At the PET-OMat-S (machine-learned potential) level, SnGe (space group C2/m) shows a formation energy of 0.2 eV/atom.

According to PBEsol, YNbO4 (space group P21) has a mean electron effective mass of 1.47 m_e.